Simulation summary

Ni substituting for W at the Σ7 (321)[-111] symmetric tilt grain boundary in bcc W, one Ni atom per 0.38 nm² of boundary, pulled along its normal at 0 K with the lateral lattice held, 60-site bicrystal 5.5 Å across at its narrowest with boundaries 13 Å apart, strain counted from the clean bicrystal's length; r2SCAN meta-GGA; distance between the Ni-W neighbours that the load stretches most (at the highest stress): 3.67 Å; radius of the largest void, to the nearest nucleus (at the highest stress): 2.3 Å; largest lateral slip between neighbouring atoms (at the highest stress): 0.9 Å